Simulation summary

| formula | symmetry | case | theory | remark | result |
|---|---|---|---|---|---|
| diamond cubic silicon | Fd-3m, No. 227 | H$_{i}$-Se$_{Si}$ pair, charge state 0, total spin 1/2, approximate point group C3v | r2SCAN on HSE06 geometries | the cell is far too small for this state | net spin on all the H atoms 0.00 electrons; net spin on all the Se atoms 0.04 electrons; net spin on all the Si atoms 0.96 electrons |
| hafnium silicate (HfSiO$_{4}$) | I4$_{1}$/amd, No. 141 | H$_{i}$-La$_{Hf}$ pair, q = -1, S = 1/2, approximately C1 symmetry | PBEsol on HSE06 geometries | this charge is never the stable one | net spin on all the H atoms 0.54 electrons; net spin on all the Hf atoms 0.03 electrons; net spin on all the La atoms 0.00 electrons; net spin on all the O atoms 0.42 electrons; net spin on all the Si atoms 0.01 electrons |
| zirconium silicate (ZrSiO$_{4}$) | I4$_{1}$/amd, No. 141 | H$_{i}$-v$_{O}$ pair, q = -2, S = 1/2, approximately C1 symmetry | PBEsol on HSE06 geometries | - | net spin on all the H atoms 0.10 electrons; net spin on all the O atoms 0.22 electrons; net spin on all the Si atoms 0.08 electrons; net spin on all the Zr atoms 0.60 electrons |
| HfZrO4 | Pc | Y on Zr's site next to interstitial H, polar orthorhombic phase, Hf and Zr in alternate (001) planes, charge -1, spin 1/2, about C1 symmetry | r2SCAN on HSE06 geometries | this charge is never the stable one | net spin on all the H atoms 0.20 electrons; net spin on all the Hf atoms 0.09 electrons; net spin on all the O atoms 0.27 electrons; net spin on all the Y atoms 0.00 electrons; net spin on all the Zr atoms 0.44 electrons |
| monoclinic HfO2 | P21/c | W on Hf's site next to interstitial H, charge -1, spin 1, about C1 symmetry | DD-PBE0 on HSE06 geometries | - | net spin on all the H atoms 0.07 electrons; net spin on all the Hf atoms 0.07 electrons; net spin on all the O atoms 0.40 electrons; net spin on all the W atoms 1.46 electrons |